Calculated properties

| formula | case | method | ΔZPE of reaction (separated reactants → product) [eV] |
|---|---|---|---|
| 4H-SiC(11-20) with all other sites capped by H | reaction C2H2(g) → C2H2* (addition to dangling bonds; one C atom bonds to each site) at two top atoms that surface each other across a trough (bare Si and bare C), surface supercell of 1.07 nm² | r2SCAN+rVV10 | 0.20 |